Simulation summary

Task: estimate the r2SCAN result for Hf1 N1 Sc1 Ti1 (P-3m1).
Answer: elastic constant C33 238.0 GPa, elastic constant C44 40.21 GPa, Poisson's ratio (Hill average) 0.299, longitudinal speed of sound in a polycrystal 5.269 km/s, transverse speed of sound in a polycrystal 2.822 km/s and elastic Debye temperature 372.1 K